We ran r2SCAN + SOC + Boltzmann transport with a constant mean free path on HfTe3 in P21/m, #11 (r2SCAN structure, axes b < a < c) (remark: not checked against measurements; without dispersion, so weakly bound layers or chains may lie too far apart) and found that its transverse orbital magnetoresistance Δρ/ρ (averaged over three axes, with field times mean free path at 100 T nm) is 1.3 %, its transverse orbital magnetoresistance Δρ/ρ (averaged over three axes, with field times mean free path at 1000 T nm) is 44 %, its longitudinal orbital magnetoresistance Δρ/ρ (averaged over three axes, with field times mean free path at 100 T nm) is 0.72 % and its longitudinal orbital magnetoresistance Δρ/ρ (averaged over three axes, with field times mean free path at 1000 T nm) is 14 %.

When a Zn-on-Al substitution in α-Al2O3 (charge -1, no free-carrier scattering, 1e20 defects/cm³, averaged over directions) is calculated with HSE06 (partly with r2SCAN force constants) + T-matrix and Boltzmann transport (remark: the same calculation in r2SCAN missed its lab check on dopants that give free carriers; the defect's scattering is probably a little low), the lattice thermal conductivity at 300 K (free paths limited by boundaries to 20 nm) is 11.2 W/(m K), the lattice thermal conductivity at 300 K (free paths limited by boundaries to 100 nm) is 17.5 W/(m K) and the lattice thermal conductivity at 300 K (free paths limited by boundaries to 1000 nm) is 25.2 W/(m K).

When Ru_i in amorphous Zr2Al2O7 (charge 0, mean over cells' lowest sites) is calculated with HSE06 on r2SCAN geometries (remark: not checked against measurements; a learned potential made the glass), the solution energy (against a free Ru atom) is -2.36 eV.

We ran DFT-r2SCAN on Si on B's site at the intrinsic stacking fault on (111) in BN in F-43m (charge +1) (remark: not checked against measurements) and found that its segregation energy (on the site nearest the fault plane, negative if bound, from the side of the polar fault on which the guest's energy is lower) is -0.163 eV.